{"compound": "alpha-Al2O3", "system": "point defect Ir_Al, net charge -2, spin quantum number 1, approx. C3 local symmetry", "method": "r2SCAN on HSE06 geometries", "remark": "this charge is never the stable one", "net spin on all the Al atoms [electrons]": 0.01, "net spin on all the Ir atoms [electrons]": 1.51, "net spin on all the O atoms [electrons]": 0.47}